According to phonons at Γ and the response to a field (r²SCAN+rVV10), CdI2-type SiS2 (#164) (temperature: 300, bands: hse06, carriers: holes, doping: 19) has a relative permittivity ε_r (static, AMSET input) of 10.7 and an effective polar-optical-phonon (POP) energy of 62 meV.
According to phonons at Γ and the response to a field (r²SCAN+rVV10), SrZnO2 (#62) (temperature: 300, carriers: electrons, doping: 19) has a relative permittivity ε_r (static, AMSET input) of 12.7 and an effective polar-optical-phonon (POP) energy of 57 meV.
At the phonons at Γ and the response to a field (r²SCAN) level, AgIn5S8 (#216) shows a relative permittivity ε_r (static, AMSET input) of 13.1 and an effective polar-optical-phonon (POP) energy of 36 meV.
According to phonons at Γ and the response to a field (r²SCAN+rVV10), SnGeSe2 (#26) has a relative permittivity ε_r (static, AMSET input) of 27.3 and an effective polar-optical-phonon (POP) energy of 20 meV.
According to phonons at Γ and the response to a field (r²SCAN), Ga2MoO6 (P42/mnm) (temperature: 900, bands: hse06, carriers: holes, doping: 19) has a relative permittivity ε_r (static, AMSET input) of 48.7 and an effective polar-optical-phonon (POP) energy of 64 meV.
At the phonons at Γ and the response to a field (r²SCAN) level, LiBO2 (#122) shows a relative permittivity ε_r (static, AMSET input) of 7.7 and an effective polar-optical-phonon (POP) energy of 100 meV.
According to phonons at Γ and the response to a field (r²SCAN+rVV10), K5AuI4 (#139) has a relative permittivity ε_r (static, AMSET input) of 5.1 and an effective polar-optical-phonon (POP) energy of 16 meV.
At the phonons at Γ and the response to a field (r²SCAN) level, Ba4In6O13 (#45) shows a relative permittivity ε_r (static, AMSET input) of 17.3 and an effective polar-optical-phonon (POP) energy of 46 meV.
At the phonons at Γ and the response to a field (r²SCAN+rVV10) level, NbI2Cl2 (#71) (temperature: 900, bands: hse06, carriers: holes, doping: 19) shows a relative permittivity ε_r (static, AMSET input) of 8.5 and an effective polar-optical-phonon (POP) energy of 24 meV.
At the phonons at Γ and the response to a field (r²SCAN) level, Cd4ZnSe5 (#160) shows a relative permittivity ε_r (static, AMSET input) of 10.2 and an effective polar-optical-phonon (POP) energy of 26 meV.
At the phonons at Γ and the response to a field (r²SCAN) level, Li2SiSe3 (#36) shows a relative permittivity ε_r (static, AMSET input) of 7.1 and an effective polar-optical-phonon (POP) energy of 47 meV.
At the phonons at Γ and the response to a field (r²SCAN+rVV10) level, Mg2CdTe3 (Imm2) (temperature: 600, bands: hse06, carriers: electrons, doping: 19) shows a relative permittivity ε_r (static, AMSET input) of 8.1 and an effective polar-optical-phonon (POP) energy of 27 meV.
At the phonons at Γ and the response to a field (r²SCAN+rVV10) level, Ba3ThTe7 (#44) (temperature: 300, carriers: electrons, doping: 19) shows a relative permittivity ε_r (static, AMSET input) of 14.0 and an effective polar-optical-phonon (POP) energy of 15 meV.
According to phonons at Γ and the response to a field (r²SCAN), SrAl2SiO3N2 (P212121) has a relative permittivity ε_r (static, AMSET input) of 10.6 and an effective polar-optical-phonon (POP) energy of 46 meV.
According to phonons at Γ and the response to a field (r²SCAN), ScGaO3 (#185) has a relative permittivity ε_r (static, AMSET input) of 14.8 and an effective polar-optical-phonon (POP) energy of 78 meV.
According to phonons at Γ and the response to a field (r²SCAN+rVV10), TlSbO3 (R-3) (temperature: 300, carriers: holes, doping: 19) has a relative permittivity ε_r (static, AMSET input) of 10.6 and an effective polar-optical-phonon (POP) energy of 33 meV.
At the phonons at Γ and the response to a field (r²SCAN+rVV10) level, chalcopyrite AgInTe2 shows a relative permittivity ε_r (static, AMSET input) of 12.2 and an effective polar-optical-phonon (POP) energy of 20 meV.
According to phonons at Γ and the response to a field (r²SCAN+rVV10), LiCuAl2Te4 (#82) has a relative permittivity ε_r (static, AMSET input) of 8.8 and an effective polar-optical-phonon (POP) energy of 37 meV.
At the phonons at Γ and the response to a field (r²SCAN+rVV10) level, BiScTe3 (#10) (temperature: 600, bands: hse06, carriers: electrons, doping: 19) shows a relative permittivity ε_r (static, AMSET input) of 25.3 and an effective polar-optical-phonon (POP) energy of 18 meV.
At the phonons at Γ and the response to a field (r²SCAN+rVV10) level, MgCd2ZnTe4 (#82) shows a relative permittivity ε_r (static, AMSET input) of 9.5 and an effective polar-optical-phonon (POP) energy of 23 meV.
At the phonons at Γ and the response to a field (r²SCAN+rVV10) level, In3AsSe6 (#2) shows a relative permittivity ε_r (static, AMSET input) of 16.4 and an effective polar-optical-phonon (POP) energy of 20 meV.
At the phonons at Γ and the response to a field (r²SCAN) level, chalcopyrite ZnSiAs2 (#122) shows a relative permittivity ε_r (static, AMSET input) of 12.6 and an effective polar-optical-phonon (POP) energy of 35 meV.
At the phonons at Γ and the response to a field (r²SCAN) level, half-Heusler TaFeSb shows a relative permittivity ε_r (static, AMSET input) of 34.2 and an effective polar-optical-phonon (POP) energy of 43 meV.
According to phonons at Γ and the response to a field (r²SCAN+rVV10), rock salt CdS (temperature: 600, bands: hse06, carriers: holes, doping: 21) has a relative permittivity ε_r (static, AMSET input) of 26.3 and an effective polar-optical-phonon (POP) energy of 34 meV.
At the phonons at Γ and the response to a field (r²SCAN+rVV10) level, CuGePS (#29) (temperature: 600, bands: hse06, carriers: electrons, doping: 19) shows a relative permittivity ε_r (static, AMSET input) of 13.2 and an effective polar-optical-phonon (POP) energy of 36 meV.
At the phonons at Γ and the response to a field (r²SCAN+rVV10) level, Y2TeS2 (#71) shows a relative permittivity ε_r (static, AMSET input) of 13.2 and an effective polar-optical-phonon (POP) energy of 31 meV.
At the phonons at Γ and the response to a field (r²SCAN+rVV10) level, perovskite CaZrS3 (#62) shows a relative permittivity ε_r (static, AMSET input) of 42.2 and an effective polar-optical-phonon (POP) energy of 38 meV.
According to phonons at Γ and the response to a field (r²SCAN+rVV10), Cu2ZnSiTe4 (#82) has a relative permittivity ε_r (static, AMSET input) of 12.4 and an effective polar-optical-phonon (POP) energy of 25 meV.
According to phonons at Γ and the response to a field (r²SCAN+rVV10), Cd5TeSe4 (#156) has a relative permittivity ε_r (static, AMSET input) of 9.9 and an effective polar-optical-phonon (POP) energy of 24 meV.
According to phonons at Γ and the response to a field (r²SCAN+rVV10), chalcopyrite CdSiAs2 has a relative permittivity ε_r (static, AMSET input) of 13.6 and an effective polar-optical-phonon (POP) energy of 26 meV.
According to phonons at Γ and the response to a field (r²SCAN+rVV10), TlPt2Se3 (#164) has a relative permittivity ε_r (static, AMSET input) of 23.1 and an effective polar-optical-phonon (POP) energy of 12 meV.
At the phonons at Γ and the response to a field (r²SCAN+D4) level, AuSbSe (#29) shows a relative permittivity ε_r (static, AMSET input) of 19.3 and an effective polar-optical-phonon (POP) energy of 16 meV.